First-principles data

DFT-r2SCAN run on amorphous InGaZnO4 of low density (5.24 g/cm³), In atom (with a share of the trapped electrons; neighbours O at 2.07, 2.12 and 2.23 Å; nearest metal Ga at 2.67 Å; 1.41 Å from the defect) at an O vacancy (charge 0; the missing O was bonded to 1 In, 1 Ga and 1 Zn; nearest metals In at 1.4 Å, Ga at 1.4 Å, Zn at 2.6 Å, Zn at 3.4 Å and Zn at 3.5 Å) (remark: not checked against measurements; a learned potential made the glass; with the core hole its sign may differ) finished: initial-state In 1s binding-energy shift (relative to its element's mean in the defect-free film) = 0.54 eV, initial-state In 1s binding-energy shift (relative to the same atom without the defect) = 0.58 eV